Computed values

[r2SCAN meta-GGA] LuRhSn [#189], r2SCAN structure: Fermi velocity averaged over the Fermi surface = 4.86 ×10⁵ m/s
[HSE06 hybrid DFT] ScRuGe [#189], r2SCAN structure: Fermi velocity averaged over the Fermi surface = 6.20 ×10⁵ m/s
[LAK] LaPd2Ga3 [#191], r2SCAN structure: Fermi velocity averaged over the Fermi surface = 8.23 ×10⁵ m/s
[HSE06 hybrid DFT] inverse perovskite Sc3AlC, r2SCAN structure (remark: its Fermi surface is small, so slight doping could change this greatly): Fermi velocity averaged over the Fermi surface = 3.40 ×10⁵ m/s
[LAK] Mg5Tl2 [#72], r2SCAN structure, axes c < a < b: Fermi velocity averaged over the Fermi surface = 9.20 ×10⁵ m/s
[LAK] silver orthoborate (Ag3BO3) [#155], r2SCAN structure (remark: its Fermi surface is small, so slight doping could change this greatly; the lattice has imaginary phonons at 295 K in one or more functionals): Fermi velocity averaged over the Fermi surface = 3.71 ×10⁵ m/s
[HSE06 hybrid DFT] L12 Pt3Ga, r2SCAN structure (remark: the lattice has imaginary phonons at 295 K in one or more functionals): Fermi velocity averaged over the Fermi surface = 4.72 ×10⁵ m/s
[LAK] Mg3TiNi2 [#227], r2SCAN structure: Fermi velocity averaged over the Fermi surface = 3.43 ×10⁵ m/s
[DFT (PBEsol)] Pt3Bi2S2 [I213], r2SCAN structure: Fermi velocity averaged over the Fermi surface = 6.31 ×10⁵ m/s
[r2SCAN meta-GGA] LiIrSn4 [#140], r2SCAN structure: Fermi velocity averaged over the Fermi surface = 6.31 ×10⁵ m/s
[r2SCAN + spin-orbit coupling] SrAlSi [#187], r2SCAN structure: Fermi velocity averaged over the Fermi surface = 6.42 ×10⁵ m/s
[LAK] CaZnGe [#194], r2SCAN structure (remark: its Fermi surface is small, so slight doping could change this greatly): Fermi velocity averaged over the Fermi surface = 4.27 ×10⁵ m/s
[LAK] Li9Al4 [#12], r2SCAN structure, axes b < c < a: Fermi velocity averaged over the Fermi surface = 7.65 ×10⁵ m/s
[r2SCAN + spin-orbit coupling] LaRh [#63], r2SCAN structure, axes a < c < b: Fermi velocity averaged over the Fermi surface = 5.25 ×10⁵ m/s
[r2SCAN meta-GGA] Nb5Ge3 [P63/mcm], r2SCAN structure: Fermi velocity averaged over the Fermi surface = 2.69 ×10⁵ m/s
[DFT (PBEsol)] Nb3Ga2 [#127], r2SCAN structure: Fermi velocity averaged over the Fermi surface = 4.79 ×10⁵ m/s